| compound | space group | functional | E$_{form}$ [eV/atom] |
|---|---|---|---|
| tetragonal YRh$_{4}$P$_{3}$ | No. 123 | GGA-PBEsol | -1.04 |
| hexagonal LiBaBi | No. 194 | GGA-PBEsol | -0.88 |